Calculated properties

HSE06 gives CaY2ThTe6 (Fdd2) a theoretical band-gap energy of 1.48 eV.
PBE predicts that MnIn2O4 (Fd-3m) has an atomic volume of 13.6 A^3/atom.
HSEsol gives LiCuZnTe2 (P-4m2) a formation enthalpy of -0.57 eV atom⁻¹.
r²SCAN predicts that Cu2PdO3 (Ama2) has a largest altermagnetic splitting between spin-up and spin-down bands of 0.23 eV, an average AM spin splitting of 0.027 eV and an E(lowest non-altermagnetic order) − E(lowest altermagnetic order) of 12.4 meV per magnetic atom.
DD-r2SCANH with spin-orbit coupling predicts that Pb5O4S (P4/nmm) has a theoretical band-gap energy of 2.05 eV.
r²SCAN predicts that GdO(OH) (P212121) has a crystallographic density D_x of 7.02 g/cm^3, a signed distance to the hull of all other phases (positive above) of 21 meV atom⁻¹ and an energy of cohesion of 5.77 eV atom⁻¹.
r2SCAN+rVV10 gives Ca3Si8P8Cl6 (C2) a crystallographic density D_x of 2.20 g/cm^3 and an energy of cohesion of 4.35 eV atom⁻¹.
r2SCAN+U gives VO (P2/c) a crystallographic density D_x of 5.56 g/cm^3 and a signed distance to the hull of all other phases (positive above) of 32 meV atom⁻¹. Experimentally, VO (rock-salt, Fm-3m) has a density of 5.758 g/cm³ (287 K).
r²SCAN gives Ni2BeH (I4mm) a net magnetic moment μ of 0.00 μ_B/atom.
r²SCAN predicts that TcMnAs (Ama2) has a formation enthalpy of -0.30 eV atom⁻¹.
r²SCAN predicts that BaSiN2 (Cmce) has a crystallographic density D_x of 5.27 g/cm^3, a signed distance to the hull of all other phases (positive above) of -133 meV atom⁻¹ and an energy of cohesion of 5.44 eV atom⁻¹.
r²SCAN predicts that Ac2NiCoO6 (R-3) has a formation enthalpy of -2.52 eV atom⁻¹.
r²SCAN gives Li4Mn2P3 (C222) a formation enthalpy of -0.72 eV atom⁻¹.
r²SCAN predicts that Ni2ZnGeSi (P3m1) has a shear modulus of 65 GPa and a Young's modulus of elasticity of 171 GPa.
vdW-DF3-opt2 gives OsSbS (P21/c) a crystallographic density D_x of 10.16 g/cm^3 and a signed distance to the hull of all other phases (positive above) of -37 meV atom⁻¹. When it is measured, the density is 10.35 g/cm³ (arsenopyrite type, 298 K, X-ray density).
PBE predicts that LiBaVS4 (P4/nbm) has a theoretical band-gap energy of 1.24 eV.